First-principles data

Calculations on tris(methylcyclopentadienyl)yttrium adsorbed on a full inhibitor layer of aniline (bound by aniline + OH* → C6H6N* + H2O; 4.2 per nm²) on amorphous HfO₂ with 6.7 OH/nm² (1.19 nm² cell, gas at 10 Pa) with transition-state theory on ωB97M-V//r2SCAN+rVV10 (remark: not checked against measurements; one patch of a glass that a learned potential made; with estimated vibrations) yield a log10 of the equilibrium fractional coverage by the intact molecule, ignoring reactions (250 °C) of -5.4.
Calculations on Mo(CO)6 adsorbed on a full inhibitor layer of acetic acid (bound by AcOH → C2H3O2* + ½ H2; 5.6 per nm²) on bare TiN(100) (1.78 nm² cell) with transition-state theory on r2SCAN+rVV10 (remark: not checked against measurements; with estimated vibrations) yield a Arrhenius activation energy of molecular desorption (250 °C) of 0.39 eV, a log10 of the prefactor of molecular desorption in s⁻¹ (250 °C) of 16.4, a log10 of the rate constant of molecular desorption in s⁻¹ (150 °C) of 11.8 and a log10 of the rate constant of molecular desorption in s⁻¹ (250 °C) of 12.7.
With HSE06-D3(BJ)//r2SCAN+rVV10, we obtain for the reaction Mo(PhEt)2 → Mo(PhEt)* + PhEt (Mo(PhEt)2 = bis(ethylbenzene)molybdenum) on non-crystalline Si₃N₄ with areal densities of 4.3 F and 4.3 NH per square nanometre (1.16 nm² cell) (remark: not checked against measurements; a structure isn't fully relaxed; its edge-sharing tetrahedra may be unusually reactive; one patch of a glass that a learned potential made; the slab has a lower form) a reaction energy (from the separated reactants to the separated products) of 1.01 eV.
With RPBE//r2SCAN+rVV10, we obtain for H2O adsorbed on a full inhibitor layer of aniline (bound by aniline → C6H6N* + ½ H2; 2.7 per nm²) on clean tungsten (110) surface (1.48 nm² cell) (remark: r2SCAN+rVV10 missed its lab check on layers' densities and losses) a molecular adsorption energy (negative if bound) of -0.11 eV.
Calculations on the reaction Mo(PhEt)(PhEt·H)* + H2 → MoH(PhEt)* + PhEt·H2 on methylated amorphous SiO2 (a model of SiOCH), with 2.8 Si-CH3 and 1.4 OH per nm², carrying the product of O-H* + Mo(PhEt)2 → O-Mo(PhEt)(PhEt·H)* (1.45 nm² cell, gas at 10 Pa) with transition-state theory on r2SCAN+rVV10 (remark: not checked against measurements; a lower path may exist; one patch of a glass that a learned potential made; the precursor's own reaction is doubtful; the slab may have a lower form) yield a Arrhenius activation energy of the reaction from the adsorbed state (250 °C) of 0.86 eV, a log10 of the prefactor of the reaction from the adsorbed state in s⁻¹ (250 °C) of 10.3, a log10 of the rate constant of the reaction from the adsorbed state in s⁻¹ (250 °C) of 2.0, a log10 of the reverse rate constant in s⁻¹ (250 °C) of 11.1 and a log10 of the reaction probability per collision (250 °C) of -11.0.
Calculations on the reaction [C8H17S]* + HfCl4 → Cl* + [C8H17S]HfCl3 at a full inhibitor layer of 1-octanethiol (bound by OctSH → C8H17S* + ½ H2; 5.7 per nm²) on bare Ru(0001) (1.57 nm² cell) with rev-vdW-DF2//r2SCAN+rVV10 (remark: not checked against measurements; the top may be a constrained point on the way into the layer) yield a transition-state energy (relative to the separated reactants) of 3.11 eV.
With transition-state theory on r2SCAN+rVV10, we obtain for the reaction MoO2Cl2 → MoO2Cl* + Cl* at a full inhibitor layer of CF3C2H4SH (bound by CF3C2H4SH → C3H4SF3* + ½ H2; 5.9 per nm²), less one molecule per cell, on bare Mo(110) (1.54 nm² cell, gas at 10 Pa) (remark: not checked against measurements; from a constrained structure, not a true saddle; the rate leaves out the wait in a deeper state, so may be far too fast; the reference layer relaxed to a lower form; the top may be a constrained point on the way into the layer; the top of the way in, as none of the reaction's own was located; with estimated vibrations) a log10 of the prefactor of the reaction from the adsorbed state in s⁻¹ (400 °C) of 12.2 and a log10 of the rate constant of the reaction from the adsorbed state in s⁻¹ (400 °C) of 7.8.
With transition-state theory on r2SCAN+rVV10, we obtain for the reaction [C8H18O3P]* + HfCl4 → Cl* + [C8H18O3P]HfCl3* at a full inhibitor layer of octylphosphonic acid (bound by OctPO3H2 → PC8H18O3* + ½ H2; 5.4 per nm²) on clean copper (111) surface (1.48 nm² cell, gas at 10 Pa) (remark: not checked against measurements; a higher saddle may lie on the way; from a constrained structure, not a true saddle; the top is only an upper limit; the top may be a constrained point on the way into the layer; with estimated vibrations) a log10 of the prefactor of the reaction from the adsorbed state in s⁻¹ (250 °C) of 12.7.
Calculations on HfCl4 adsorbed on a full inhibitor layer of bis(dimethylamino)dimethylsilane (bound by SiMe2(NMe2)2 + H* → SiC4H12N* + C2H7N; 1.8 per nm²) on amorphous Al₂O₃ with 7.2 OH/nm² (1.11 nm² cell) with transition-state theory on optB88-vdW//r2SCAN+rVV10 (remark: not checked against measurements; one patch of a glass that a learned potential made; the slab has a lower form; with estimated vibrations) yield a log10 of the rate constant of molecular desorption in s⁻¹ (150 °C) of 2.9, a log10 of the rate constant of molecular desorption in s⁻¹ (250 °C) of 5.6 and a log10 of the rate constant of molecular desorption in s⁻¹ (350 °C) of 7.4.